Simulation summary

orthorhombic Re2Fe2TiSc (space group Imm2, orthorhombic) / DFT-r2SCAN (remark: doubtful: the cell and its end members may not have kept one structure) / alloy formation enthalpy from the F-43m parent compounds ScTiFe4 and ScTiRe4 45.83 meV per atom